Q: What does rev-vdW-DF2//r2SCAN+rVV10 give for HfI4 adsorbed on a full inhibitor layer of (dimethylamino)trimethylsilane (bound by SiMe3(NMe2) + H* → SiC3H9* + C2H7N; 2.8 per nm²) on amorphous SiO₂ with 4.1 OH/nm² (simulation cell cross-section 1.45 nm²) (remark: not checked against measurements; one patch of a glass that a learned potential made; the slab has a lower form)?
A: The molecular adsorption energy (negative if bound) is -0.37 eV.

Q: What does PBEsol on HSE06 geometries give for Ga substituting for Hf in ordered Hf₀.₅Zr₀.₅O₂ (Pc, no. 7) (polar orthorhombic phase, Hf and Zr in alternate (001) planes, charge -2, spin 1/2, about C1 symmetry, nucleus: O with 1 Ga at 1.99 Å and 2 Zr at 2.01 to 2.13 Å, 1.99 Å from the atom with the most spin) (remark: this charge is never the stable one)?
A: The Fermi contact hyperfine coupling a_iso of ¹⁷O is -32.1 MHz, the uniaxial hyperfine constant b of the oxygen-17 nucleus (A∥ = a + 2b) is -4.63 MHz, the oxygen-17 quadrupole coupling constant (QCC) is -2.56 MHz and the Voronoi spin population of the atom is 0.036 electrons.